When a Bi-for-As substitution (BiAs) (9-fold site) in As4Rh6Sr (P-6m2) (1/12 substitution) is calculated with r2SCAN+SOC, the substitution energy is 2.06 eV.
When a Se-for-P substitution (SeP) (site 2 of 2) in As2Ga2InP (P3m1) (1/8 substitution) is calculated with PET-OMat-S (machine-learned potential), the substitution energy is -0.16 eV.
We ran HSE on a Sc-for-Y substitution (ScY) in CaGe4Rh4Y (P4/mmm) (1/4 substitution) and found that its substitution energy is 0.78 eV.
When a Sn-for-Ta substitution (SnTa) (site 1 of 2) in 4Hc-Se2Ta (P63mc) (1/12 substitution) is calculated with r²SCAN (remark: doubtful: it includes the strain energy of another functional's geometry), the substitution energy is 3.50 eV.
We ran r2SCAN+SOC on Na substituting for Ti in ZrTiTe4 (P2/m) (1 in 4) (remark: doubtful: it includes the strain energy of another functional's geometry) and found that its substitution energy is 1.87 eV.
When an In-for-Al substitution (InAl) (next to 3 Ag, 6 Al and 3 Cu) in Ag2Al4Cu (R3m) (1/16 substitution) is calculated with r2SCAN+rVV10 (remark: doubtful: it includes the strain energy of another functional's geometry), the substitution energy is 0.51 eV.
When an Al-for-Si substitution (AlSi) (site 5 of 6) in GeSi3Sn2 (P3m1) (1/18 substitution) is calculated with HSE (remark: doubtful: it includes the strain energy of another functional's geometry), the substitution energy is 0.25 eV.
When W substituting for Nb in Mg4ZrNb3N8 (R-3m) (1 in 6) is calculated with r²SCAN, the substitution energy is 2.03 eV.
When a Zr-for-Sc substitution (ZrSc) in LaMg9Sc2 (C2/m) (1/6 substitution) is calculated with HSE, the substitution energy is 0.56 eV.
When a Li-for-Hg substitution (LiHg) (site 2 of 2) in Hg3Se4Sn (I-42m) (1/12 substitution) is calculated with PET-MAD-S 1.6 (machine-learned potential), the substitution energy is -2.13 eV.
We ran GGA-PBEsol on Mg substituting for V in V2CS (P63/mmc) (1 in 16) and found that its substitution energy is 1.29 eV.
We ran GGA-PBEsol on a Gd-for-Ti substitution (GdTi) in SnTi3 (Pm-3m) (1/24 substitution) and found that its substitution energy is 0.52 eV.
When a Ga-for-Zn substitution (GaZn) (site 1 of 2) in CdO5Zn4 (I-4m2) (1/20 substitution) is calculated with r²SCAN, the substitution energy is -0.80 eV.
When an In-for-Au substitution (InAu) in AuMg3 (P63cm) (1/6 substitution) is calculated with BLYP (remark: doubtful: it includes the strain energy of another functional's geometry), the substitution energy is 1.76 eV.
We ran HSE on a Ga-for-Al substitution (GaAl) in delafossite AgAlO2 (R-3m) (1/7 substitution) (remark: doubtful: it includes the strain energy of another functional's geometry) and found that its substitution energy is 3.04 eV.
When a Cl-for-Se substitution (ClSe) in MgPb2S2Se (P3m1) (1/4 substitution) is calculated with LDA, the substitution energy is -0.63 eV.
When a Pb-for-Ga substitution (PbGa) in Ga2OTi3 (P4132) (1/8 substitution) is calculated with r²SCAN, the substitution energy is 2.20 eV.
When a Ga-for-Sn substitution (GaSn) in AuSnZr6 (Pm-3) (1/4 substitution) is calculated with r2SCAN-L (remark: doubtful: it includes the strain energy of another functional's geometry), the substitution energy is 0.21 eV.
When an Ir-for-Ta substitution (IrTa) (6-fold site) in B2Ta3 (P4/mbm) (1/18 substitution) is calculated with GGA-PBEsol, the substitution energy is 1.77 eV.
When Ni substituting for Pt (13-fold site) in Mg5Pt6Al (Immm) (1 in 12) is calculated with r²SCAN, the substitution energy is 1.43 eV.
We ran LDA on an In-for-Cd substitution (InCd) in Br6Cd2Sn (C2/m) (1/8 substitution) (remark: doubtful: it includes the strain energy of another functional's geometry) and found that its substitution energy is 0.74 eV.
When a Ca-for-Mg substitution (CaMg) (next to 12 Mg) in AuMg7 (Fm-3m) (1/56 substitution) is calculated with HSE (remark: doubtful), the substitution energy is 0.53 eV.
When As substituting for Ge in Sn2GeSi2 (C2/m) (1 in 6) is calculated with GGA-PBEsol, the substitution energy is 0.29 eV.
We ran r²SCAN on a Sn-for-Ga substitution (SnGa) in AsGaIn2P2 (I-4m2) (1/5 substitution) and found that its substitution energy is 1.47 eV.